Calculated properties

crystal	system	theory	remark	net growth per cycle (GPC) of Ru at 100 °C [atoms/nm²]	net growth per cycle (GPC) of Ru at 300 °C [atoms/nm²]	net growth per cycle (GPC) of Ru at 400 °C [atoms/nm²]
thermal atomic layer deposition of ruthenium on Ru(0001) with Ru(C6H6)(CHD) as precursor and HCHO as co-reactant	doses: 10 Pa for 2 s then 100 Pa for 10 s, with 5 s purges, chd: 1,3-cyclohexadiene	a mean-field microkinetic model on RPBE//rev-vdW-DF2 (worse than guessing on published processes)	this model missed its lab check; the model has no sink for the precursor's carbon, so any that stays limits growth; no growth of Ru, with solid C favoured; that may be false, as this functional puts deposition too far uphill	0.00	0.00	0.00